Computed values

We ran DFT (PBE) on a two-dimensional (2D) nanosheet of ordered Mg0.5Cd0.5I2 (remark: doubtful: the cell and its end members may not have kept one structure) and found that its mixing energy relative to isostructural CdI2 and MgI2 sheets is 3.254 meV atom⁻¹.
We ran DFT (PBE) on a (11-20)-oriented surface of ordered Cd0.5Zn0.5Se0.5Te0.5 [R3m, no. 160] (19.7 Å film) and found that its surface energy γ is 0.3 J/m^2.
We ran DFT (PBE) on a neutral missing Nb atom (3-fold site) in ordered Na0.5Li0.5NbO3 [R3, no. 146] (40-atom cell) and found that its maximum local spin moment is 0.560 μB.
We ran DFT (PBEsol) on a neutral Li interstitial in LiBr (lithium bromide) [P6_3/mmc, no. 194] (48-atom cell) (remark: doubtful) and found that its net spin magnetisation per cell is 0.189 μB and its maximum local spin moment is 0.002 μB.
We ran MACE-MPA-0 (machine-learned potential) on BaSrBi5Sb (barium strontium bismuth antimonide) [P4/mmm, no. 123] (remark: doubtful: the cell and its end members may not have kept one structure) and found that its energy of mixing ΔE_mix (reference states: BaSrBi6 and BaSrSb6, both in space group P4/mmm) is -1.973 meV atom⁻¹.
We ran DFT (PBEsol) on As replacing Ge (site 3 of 3) in a sheet of GeP (1 in 18) and found that its ΔE_sub is 1.2 eV.
We ran DFT (PBEsol) on a neutral Si-on-W antisite in W2MoSi6 (tungsten molybdenum silicide) [Fmmm, no. 69] (27-atom cell) and found that its DOS within ~0.4 eV of E_F is 0.234 states/eV per atom.
We ran PET-OMat-S (machine-learned potential) on a (11-20)-oriented surface of Al2AsBi [R3m, no. 160] (8.6 Å film) and found that its surface energy γ is 0.4 J/m^2.